DFT results

Q: What does PBEsol give for tetragonal ZrTiS4 in #115?
A: The volume is 18.8 Å^3/atom.

Q: What does HSE06+D3(BJ) give for hexagonal GaBNAs in #187?
A: The calculated lowest direct band-gap energy E_dir is 0.485 eV.

Task: estimate the LDA result for trigonal B2Al4N3Sb3 in #156.
Answer: electronic density of states near the Fermi level (within about 0.4 eV) 0.276 states/eV per atom

Measurements on TiCo2 (P63/mmc) find a = 4.725, c = 15.401 Å (hexagonal).
Q: What does PBEsol give for C36 TiCo2?
A: The a is 4.641 Å, the lattice parameter c is 15.11 Å, the density is 7.813 g/cm^3, the average nearest-neighbor distance is 2.436 Å, the smallest first-neighbour distance of titanium is 2.702 Å and the maximum first-shell bond length around titanium is 2.849 Å.

Q: What does LDA give for cubic cesium sodium yttrium fluoride in #225?
A: The static dielectric constant κ is 8.4.

Q: What does LDA give for rhombohedral Sn6PAs3 in #166 (at p = 2 GPa) (remark: doubtful)?
A: The electronic density of states near the Fermi level (within about 0.2 eV) is 0.296 states/eV per atom.

Task: estimate the LDA (VWN) result for YNi5 in P6/mmm.
Answer: electronic density of states near the Fermi level (within about 0.2 eV) 1.275 states/eV per atom

Q: What does PBE give for rhombohedral LiBiTi2O6 in #146?
A: The hole effective mass (harmonic mean over directions) is 2.084 m0.

Task: estimate the LDA result for a freestanding sheet of HfSnS4 (uniaxial Δa/a_0 = +4.5%, with a the shortest lattice vector).
Answer: ionization potential (IP) 6.72 eV

Measurements on InGaP2 (R3m) find a band gap of 1.85 eV (CuPt-ordered, 298 K, ordered alloy, smallest gap observed).
Q: What does HSE06@PBE give for CuPt-ordered InGaP2 in R3m?
A: The calculated band gap is 1.45 eV.

Q: What does PBEsol give for monoclinic HfTi3O8 in #12 (uniaxially strained by +3% along [010])?
A: The maximum first-shell bond length around hafnium is 2.075 Å and the avg. transverse strain ε_T is -1.013 %.

Task: estimate the PBEsol result for monoclinic AgAsO2 in #5 (uniaxially strained by +0.5% along [001]).
Answer: static dielectric constant κ 9.1

Task: estimate the revPBE result for tetragonal LuPb2NbO6 in #123 (remark: doubtful).
Answer: conduction-band effective mass 0.47 m0

Task: estimate the r²SCAN result for cubic InW3 in #225.
Answer: electronic density of states near the Fermi level (within about 0.2 eV) 0.664 states/eV per atom, average electron speed at the Fermi level 4.304 10⁵ m/s, Hill shear modulus 57.83 GPa, Young's modulus (Voigt–Reuss–Hill average) 161.4 GPa, C11 271.2 GPa and C12 249.8 GPa

Q: What does PBE+D3(BJ) give for trigonal PbHfN2 in #156?
A: The conduction-band effective mass is 0.44 m0.

Task: estimate the optB88-vdW result for trigonal TaMoS2Se2 in #156 (remark: doubtful: it includes the strain energy of another functional's geometry).
Answer: E_f -0.91 eV atom⁻¹